spinel MoLi2O4
functional: LAK
calculated minimum direct band gap: 4.413 eV